* single Y atom on freestanding pristine monolayer 1T-SnS$_{2}$, adsorbed state, relaxed: r2SCAN+rVV10 (remark: this method missed its lab check) distance from the sheet's mid-plane 2.70 Å
* one Cu atom on free-standing nanoporous graphene with a pore made by removing one carbon hexagon, its 6 rim atoms replaced by N, adsorbed state, relaxed: r2SCAN+rVV10 (remark: this method missed its lab check) distance from the sheet's mid-plane 0.00 Å
* single V adatom on a free-standing pristine InSe monolayer, adsorbed state, relaxed: r2SCAN+rVV10 (remark: this method missed its lab check) distance from the sheet's mid-plane 4.16 Å
* single Ca atom on freestanding 1H-NbS$_{2}$ monolayer with an S divacancy formed by removing the top and bottom S atoms of one column, at the highest point of the minimum-energy path through the sheet: rev-vdW-DF2 distance from the sheet's mid-plane 1.10 Å, Bader charge of Ca 1.42 e, Hirshfeld moment of Ca 0.00 μB, net spin moment 0 μB, shortest Ca-S distance 2.61 Å, shortest Ca-Nb distance 3.18 Å
* manganese adatom on freestanding polycrystalline-type graphene with a 21.8° tilt grain boundary of pentagon-heptagon (5-7) dislocations, adsorbed state, relaxed: r2SCAN+rVV10 (remark: this method missed its lab check) distance from the sheet's mid-plane 2.12 Å
* one In atom on free-standing pristine monolayer 1T-HfSe2, where it lands: r2SCAN+rVV10 (remark: this method missed its lab check) distance from the sheet's mid-plane 3.59 Å
* one Rh atom on free-standing monolayer 1H-MoS2 with two S vacancies, one in each face and as close as they can be, at 6% biaxial tension, at the transition state for passing through: r2SCAN+rVV10 distance from the sheet's mid-plane 0.00 Å, Bader charge of Rh -0.63 e, Hirshfeld moment of Rh 0.10 μB, net spin moment 3 μB, shortest Rh-Mo distance 2.36 Å, deformation energy of the sheet 0.61 eV
* single Li atom on freestanding 1T-ZrS$_{2}$ monolayer with two S vacancies at nearest sites on opposite faces, adsorbed state, relaxed: r2SCAN+rVV10 (remark: this method missed its lab check) distance from the sheet's mid-plane 2.69 Å
* one Zn atom on free-standing nanoporous graphene with a pore made by removing one carbon hexagon, its 6 rim atoms replaced by O, at the highest point of the minimum-energy path through the sheet: r2SCAN+rVV10 distance from the sheet's mid-plane 0.00 Å, Bader charge of Zn 0.13 e, Hirshfeld moment of Zn 0.00 μB, net spin moment 0 μB, shortest Zn-O distance 2.84 Å, deformation energy of the sheet 0.01 eV
* one Y atom on free-standing nanoporous graphene with a pore made by removing one carbon hexagon, its 6 rim atoms replaced by O, adsorbed state, relaxed: r2SCAN+rVV10 (remark: this method missed its lab check) distance from the sheet's mid-plane 0.00 Å
* lone Cl atom on a single substrate-free layer of pristine 2D h-BN, saddle-point configuration for penetration: r2SCAN+rVV10 (remark: bonds of the sheet break open) distance from the sheet's mid-plane 0.50 Å, Bader charge of Cl -0.66 e, magnetic moment in the PAW sphere of Cl 0.11 μB, shortest distance from the guest Cl to the sheet's B 1.73 Å, largest displacement of an atom of the sheet 2.93 Å, deformation energy of the sheet 12.44 eV
* one Ne atom on free-standing pristine monolayer 1H-WS2, in its physisorption well: r2SCAN+rVV10 distance from the sheet's mid-plane 4.51 Å, Bader charge of Ne -0.01 e, shortest distance from the guest Ne to the sheet's S 3.47 Å, largest displacement of an atom of the sheet 0.00 Å, net spin moment 0.00 μB
* Ag single atom on free-standing 1L 1H-MoS$_{2}$ with an opposite-face S divacancy at minimum separation, at 6% biaxial tensile strain, at the highest point of the minimum-energy path through the sheet: r2SCAN+rVV10 distance from the sheet's mid-plane 0.00 Å, Bader charge of Ag -0.34 e, shortest Ag-Mo distance 2.55 Å, deformation energy of the sheet 0.86 eV
* one Sn atom on free-standing monolayer 1H-WSe2 with a vacancy of one W and all its six Se neighbours, where it lands: r2SCAN+rVV10 (remark: this method missed its lab check) distance from the sheet's mid-plane 0.00 Å
* single Cr adatom on a free-standing pristine GaSe monolayer, in its most strongly bound position: r2SCAN+rVV10 distance from the sheet's mid-plane 0.00 Å, Bader charge of Cr 0.64 e, Hirshfeld moment of Cr 3.42 μB, net spin moment 4 μB, shortest Cr-Ga distance 2.43 Å, shortest Cr-Se distance 2.55 Å
* single Cu adatom on a free-standing pristine GaSe monolayer, adsorbed state, relaxed: r2SCAN+rVV10 (remark: this method missed its lab check) distance from the sheet's mid-plane 3.64 Å
* Al adatom on free-standing graphene with a F-passivated six-atom pore (one ring missing), one F on each of the 6 rim atoms, adsorbed state, relaxed: r2SCAN+rVV10 (remark: this method missed its lab check) distance from the sheet's mid-plane 2.06 Å
* single Rh atom on freestanding 1H-MoTe$_{2}$ monolayer with an Te divacancy formed by removing the top and bottom Te atoms of one column, at the highest point of the minimum-energy path through the sheet: r2SCAN+rVV10 distance from the sheet's mid-plane 1.42 Å, Bader charge of Rh -0.56 e, Hirshfeld moment of Rh 0.49 μB, net spin moment 1 μB, shortest Rh-Mo distance 2.47 Å, deformation energy of the sheet 1.54 eV
* one Ga atom on a freestanding ML h-BN membrane with a tetra-vacancy (B site and its three nearest-neighbour sites empty), adsorbed state, relaxed: r2SCAN+rVV10 (remark: this method missed its lab check) distance from the sheet's mid-plane 1.76 Å
* pristine monolayer hexagonal BN (h-BN), free-standing, with a single silver atom on it, adsorbed state, relaxed: r2SCAN+rVV10 (remark: this method missed its lab check) distance from the sheet's mid-plane 2.72 Å
* one K atom on free-standing pristine monolayer GaSe, at the transition state for passing through: r2SCAN+rVV10 distance from the sheet's mid-plane 0.00 Å, Bader charge of K 0.64 e, shortest K-Ga distance 2.80 Å, shortest K-Se distance 3.13 Å, deformation energy of the sheet 1.48 eV
* one H atom on free-standing monolayer h-BN with a divacancy, saddle-point configuration for penetration: r2SCAN+rVV10 distance from the sheet's mid-plane 0.01 Å, Bader charge of H 0.47 e, magnetic moment in the PAW sphere of H 0.01 μB, shortest distance from the guest H to the sheet's N 1.02 Å, largest displacement of an atom of the sheet 0.45 Å, deformation energy of the sheet 0.12 eV
* one In atom on free-standing graphene with a divacancy whose 4 rim atoms are replaced by O, where it lands: r2SCAN+rVV10 (remark: this method missed its lab check) distance from the sheet's mid-plane 1.75 Å
* Re adatom on free-standing 1L 1H-WS$_{2}$ with one V_W point defect, adsorbed state, relaxed: r2SCAN+rVV10 (remark: this method missed its lab check) distance from the sheet's mid-plane 0.00 Å